DFT results

When a (110)-oriented surface of LaLu2AlO6 in Pmn21, No. 31 (t_film = 9.3 Å) is calculated with HSE, the surface energy γ is 0.61 J/m2.

We ran EAM (force field) on a (110)-oriented surface of Ta5Pt in C2/m, No. 12 (t_film = 12.7 Å) and found that its surface energy γ is 2.33 J/m2.

When the (010) surface of Ga4N2PAs in Cm (7.1 Å film) is calculated with LDA (remark: doubtful: it includes the strain energy of another functional's geometry), the surface energy γ is 0.41 J/m2.

When the (010) surface of Ge3O4 in Pbam (8.4 Å film) is calculated with GGA-PBEsol, the surface energy γ is 0.36 J/m2.

When the (101) surface of Ti4RuPd in P4/mmm (11.7 Å film) is calculated with WC (remark: doubtful: it includes the strain energy of another functional's geometry), the surface energy γ is 2.55 J/m2.

We ran BEEF-vdW on a (001)-oriented surface of Ti3V2N4 in C2/m, No. 12 (t_film = 18.6 Å) (remark: doubtful: it includes the strain energy of another functional's geometry) and found that its surface energy γ is 2.51 J/m2.

When a (11-20)-oriented surface of AuCu5Sn6 in P-31m, No. 162 (t_film = 7.2 Å) is calculated with HISS (remark: doubtful: it includes the strain energy of another functional's geometry), the surface energy γ is 0.84 J/m2.

When a (101)-oriented surface of V8Sn in I4/mmm, No. 139 (t_film = 11.5 Å) is calculated with r²SCAN+SOC (remark: doubtful: it includes the strain energy of another functional's geometry), the surface energy γ is 2.34 J/m2.

We ran HSE12s on a (110)-oriented surface of W4Mo4Cr in Fmmm, No. 69 (t_film = 8.0 Å) (remark: doubtful: it includes the strain energy of another functional's geometry) and found that its surface energy γ is 3.84 J/m2.

We ran PET-OMat-S (machine-learned potential) on a (110)-oriented surface of CoNi2Cu2Al5 in P4mm, No. 99 (t_film = 8.2 Å) and found that its surface energy γ is 1.37 J/m2.

We ran GGA-PBEsol on a (110)-oriented surface of antifluorite Li2S in Fm-3m, No. 225 (t_film = 4.0 Å) and found that its surface energy γ is 0.54 J/m2.

When a (11-20)-oriented surface of Tl2MnSnCl6 in R-3, No. 148 (t_film = 7.4 Å) is calculated with r²SCAN+rVV10 (remark: not the ground state; doubtful: it includes the strain energy of another functional's geometry), the surface energy γ is 0.20 J/m2.

When a (010)-oriented surface of Fe2Pt3 in Fdd2, No. 43 (t_film = 12.9 Å) is calculated with HSE (remark: doubtful: it includes the strain energy of another functional's geometry), the surface energy γ is 1.74 J/m2.

We ran GGA-PBEsol on a (110)-oriented surface of MgCo5Ga4 in P4/mmm, No. 123 (t_film = 8.1 Å) and found that its surface energy γ is 1.81 J/m2.

We ran r²SCAN on a (110)-oriented surface of Ta5Fe in P4/mmm, No. 123 (t_film = 6.7 Å) (remark: doubtful: it includes the strain energy of another functional's geometry) and found that its surface energy γ is 2.65 J/m2.

When a (001)-oriented surface of ScHfAg in Pnma, No. 62 (t_film = 6.0 Å) is calculated with r²SCAN+SOC, the surface energy γ is 2.19 J/m2.